Calculated properties

4H-silicon carbide, Fe replacing Si (FeSi), 4H polytype, charge 0, spin 2, on the hexagonal site of Si, about Cs symmetry, nucleus: C with 3 Si at 1.87 to 1.90 Å and 1 Fe at 1.98 Å, 1.98 Å from the atom with the most spin, mean of 2 alike by HSE06 => smallest-magnitude principal component of the carbon-13 HFC tensor -0.74 MHz, intermediate-magnitude principal value of the ¹³C hyperfine tensor -2.40 MHz, A(¹³C) principal value (largest in magnitude) -11.2 MHz, core-polarization contribution to the ¹³C isotropic hyperfine coupling constant 3.18 MHz